Within r2SCAN+rVV10//rev-vdW-DF2, the surface reaction of acac ligands with adsorbed H₂O to adsorbed Hacac and OH on Ru(101̄5) (Hacac: acetylacetone (enol), acac: acetylacetonate) (remark: not checked against measurements) is found to have a reaction energy (each species adsorbed separately) of -0.25 eV.

The reaction Mo(NtBu)2(NMe2)2 → Mo(NtBu)2(NMe2)* + NMe2* (Mo(NtBu)2(NMe2)2 = bis(tert-butylimido)bis(dimethylamido)molybdenum) at a full inhibitor layer of (dimethylamino)trimethylsilane (bound by SiMe3(NMe2) → SiC5H14N* + ½ H2; 2.0 per nm²) on clean Mo(110) surface (slab cell with a surface area of 1.54 nm²) was studied in r2SCAN+rVV10 (remark: not checked against measurements; a product has no bond to the surface, and might desorb; the inhibitors move aside, over an unknown barrier), where its reaction energy (from the separated reactants to the adsorbed products) equals -0.05 eV.